Simulation summary

Ag₃₂Cu₁₅Ga₂O₆₄P₁₅ [P1] by HSE06 → computed bandgap 1.28 eV